We ran scalar-relativistic r2SCAN on an isolated Co⁰–Pb⁰ atom pair (lowest state found, E_int/V_nn, with V_nn the nuclear repulsion energy) (remark: not checked against measurements) and found that its screening function at an interatomic distance of 0.8 Å is 0.0121 and its screening function at an interatomic distance of 0.9 Å is 0.00840.
We ran rev-vdW-DF2 on the band of the Si-H stretch of SiH3 bonded to Si (one mode per cell) at the reacting site after the step Si2H6(g) → Si2H5* + H* (at an adatom and the nearest rest atom (bare Si and bare Si)) on clean Si(111)-2×2 with adatoms (cell area 1.5 nm²) (remark: the product may have lower forms) and found that its mean length of the bonds involved in the stretch is 1.498 Å.
We ran r2SCAN+rVV10 on As on Ge's site in α-GeTe (space group R3m) and found that its nearest-neighbour As–Te distance, charge state 0 is 2.79 Å and its off-center distance of the As dopant, charge state 0 is 0.11 Å.
When titanium-doped Hf₀.₅Zr₀.₅O₂ in the polar Pca2_1 phase, Ti on 18.8% of cation sites (unstressed, one Hf₁₃Zr₁₃Ti₆O₆₄ SQS, uniform polarization inversion, polar → tetragonal → reversed polar) is calculated with r2SCAN+rVV10 (remark: the tetragonal structure is distorted), the saddle-point volume per cation site is 33.04 Å3 and the calculated E_gap (at the transition state) is 3.28 eV.
We ran r2SCAN+rVV10//rev-vdW-DF2 on *N(CH₃)₂ + *O → *CH₃NCH₂ + *OH on W(110) (remark: not checked against measurements) and found that its reaction energy with each species adsorbed separately is 0.25 eV.
We ran ωB97X-D3(BJ) on the gas-phase reaction MoOF4 + SiH(OSiH3)3 → Mo(Si(OSiH3)3)(OH)F4 (second reactant: a molecular model of a hydride; surface modeled: silica) and found that its Δ‡S at 298 K and 1 bar (singlet PES, referenced to separated reactants) is -176.8 J/(mol K) and its ZPE(TS) − ΣZPE(isolated reactants) for the singlet path is -3.7 kJ/mol.
When the reaction Ir(cod)* + O* → Ir(cyclo[CCH2CH2CHCHCH2CH2CH])* + OH* on Ir(211) (cod: 1,5-cyclooctadiene) is calculated with harmonic transition-state theory on rev-vdW-DF2 (remark: this method missed its lab check on barriers), the log10(k_f/s⁻¹) at 200 °C, per site at unit coverages is 2.0, the log10(k_f/s⁻¹) at 300 °C, per site at unit coverages is 3.9, the log10(k_f/s⁻¹) at 400 °C, per site at unit coverages is 5.3 and the base-10 logarithm of the per-site reverse rate constant in s⁻¹ at 300 °C and unit coverages is 1.3.
When off-center Si on Ca's site in CaSi2 (space group R-3m) is calculated with PBEsol + defect scattering theory (remark: not checked against measurements; may not be converged with the cell's size), the Δρ_0,avg/c in the dilute limit is 23.2 μΩ cm per at.%.